(10-10)-oriented Zr2NiZn3 surface (P63/mmc, No. 194), 8.8 Å film
functional: HSE06 hybrid DFT
WF: 3.54 eV

(11-20)-oriented Ba2Pd6GeAs surface (R-3m, No. 166), 13.3 Å film
functional: r2SCAN meta-GGA
WF: 3.77 eV

(110)-oriented TiMnRh2 surface (P4/mmm, No. 123), 6.5 Å film
functional: PBEsol+SOC
WF: 4.63 eV

(100)-oriented Co2PtSi2 surface (P4/mbm, No. 127), 13.2 Å film
functional: HSE06 hybrid DFT
remark: doubtful: a missing or small moment may come from starting with too little spin, or none
WF: 4.66 eV